Simulation summary

We ran LAK on HfVO$_4$ [R$\bar{3}$m] (remark: doubtful: it includes the strain energy of another functional's geometry) and found that its formation energy is -3.08 eV per atom.
When Sr$_4$RhMnO$_8$ [P4/mmm] is calculated with PBE+U, the formation energy is -2.54 eV per atom.
When Cs$_2$LiInI$_6$ [P4/mmm] is calculated with PBE+D3(BJ) (remark: doubtful: it includes the strain energy of another functional's geometry), the formation energy is -1.36 eV per atom.
When SbScSe$_2$Te [R3m] is calculated with LDA, the formation energy is -0.83 eV per atom.
When SiCO$_4$ [P2$_1$] is calculated with PBE+D3, the formation energy is -1.73 eV per atom.
We ran PET-MAD-S 1.6 (machine-learned potential) on TiGe [P6$_3$/mmc] and found that its formation energy is -0.16 eV per atom.
We ran r2SCAN on In3AlGa2N6 [P31m] (remark: doubtful: it includes the strain energy of another functional's geometry) and found that its formation energy is -0.46 eV per atom.
We ran MACE-MPA-0 (machine-learned potential) on MnFe$_5$Sn$_2$Ge$_2$ [Cm] and found that its formation energy is -0.02 eV per atom.
When AlGa$_2$N$_3$ [P3m1] is calculated with LDA, the formation energy is -1.08 eV per atom.
We ran PBEsol on AgLiS [Cmcm] and found that its formation energy is -0.61 eV per atom.
We ran r2SCAN on NbWHf₂O₈ [Immm] (remark: doubtful: it includes the strain energy of another functional's geometry) and found that its formation energy is -2.97 eV per atom.
We ran MACE-MPA-0 (machine-learned potential) on W$_2$GeSi$_3$ [Cm] and found that its formation energy is -0.25 eV per atom.
When EuPtAlGa$_2$ [Imm2] is calculated with PBEsol, the formation energy is -0.79 eV per atom.
When CeFeIrP2 [I-4m2] is calculated with PBE, the formation energy is -0.94 eV per atom.
We ran r²SCAN+rVV10 on Mo4SeTe7 [Pm] (remark: doubtful: it includes the strain energy of another functional's geometry) and found that its formation energy is -0.30 eV per atom.
We ran PBE on WRuIr$_2$O$_8$ [Cmmm] and found that its formation energy is -1.18 eV per atom.